Computed values

Compound & Case & Theory & O kinetic energy perpendicular to the surface at 4.75 fs [eV] & O kinetic energy perpendicular to the surface at 10.37 fs [eV] & O kinetic energy perpendicular to the surface at 18.59 fs [eV] & O kinetic energy perpendicular to the surface at 28.8 fs [eV] & O kinetic energy perpendicular to the surface at 45.35 fs [eV] & O kinetic energy perpendicular to the surface at 66.35 fs [eV] \\
\hline
SiO$_{2}$ in the α-cristobalite phase with 4.9 Cl atoms per nm² on its (101) facet & recoil ejection of O from the surface, kick along the outward normal to the O atom, which has 2 O-Si bonds to the surface and lies 1.87 Å below the highest atom, 1.63 nm² cell at 0 K, one trajectory after a recoil of 11.28 eV & r2SCAN molecular dynamics & 9.34 & 5.37 & 2.02 & 1.13 & 0.58 & 0.39 \\